Computed values

Mo1 N2 V1 (P4/mmm, tetragonal), at a pressure of 5 GPa by PBEsol → relative volume change -1.368 %
Mo3 S1 Se3 Te2, 2D form, biaxially strained in plane by -0.5% by HSE06@PBE (remark: doubtful) → E_vac − E_VBM 5.31 eV
brookite (TiO₂), [001] axis strained uniaxially by -2% by GFN1-xTB (tight binding) → theoretical VBM–CBM gap 2.06 eV [measured: unstrained TiO2 (brookite, Pbca): band gap = 3.0 eV]
F3 In1 (Pm-3m, cubic), cell parameters taken from ScF₃ by vdW-DF2 → theoretical VBM–CBM gap 3.92 eV [measured: unstrained F3 In1 (R-3c): band gap = 8.2 eV]
Al2 N3 Sc1 (P3m1, trigonal) by LDA → lowest zone-center optical phonon frequency (negative if imaginary) 120.7 cm-1
Ga3 In1 Se3 Te1 (P3m1, trigonal), applied [1-100]–[11-20] shear of +1.2% by MACE-MPA-0+D3(BJ) (machine-learned potential) (remark: without LO-TO splitting) → highest Γ-point phonon frequency 271 cm-1
Mo1 W1 (Cmmm, orthorhombic), -1% biaxial strain parallel to (100) by MACE-MPA-0 (machine-learned potential) → E(ε) − E(0) 6.119 meV/atom, ⟨σ∥⟩ (tension positive) -6.276 GPa
Nb1 Si4 W1 (I4₁/amd, tetragonal) by MACE-MPA-0 (machine-learned potential) → V/N 13.9 Å^3/atom
Mg1 Pb2 S3 (P-3m1, trigonal) by WC → theoretical Eg^dir 0.664 eV
CuSbTe2 (R3m) by WC → density of electronic states g(E) within roughly 0.2 eV on either side of the Fermi level 0.380 states/eV per atom, average Fermi velocity 3.687 10⁵ m/s
Cd2In3ScO8 (R-3m) by PBEsol → ΔHf -1.86 eV per atom
Ga2NP (P3m1), -3% biaxial strain in the (0001) plane by revPBE (remark: doubtful: it includes the strain energy of another functional's geometry) → E(ε) − E(0) 26.69 meV/atom